First-principles data

[r2SCAN meta-GGA] MoMn2GeN (P4/mbm): 4d orbital population per Mo atom (occupied states) = 5.2, centroid of the occupied Mo 4d PDOS (EF = 0) = -3.03 eV, 3d orbital population per Mn atom (occupied states) = 5.6, centroid of the occupied Mn 3d PDOS (EF = 0) = -2.92 eV, 4s orbital population per Ge atom (occupied states) = 1.4, centroid of the occupied Ge 4s PDOS (EF = 0) = -10.03 eV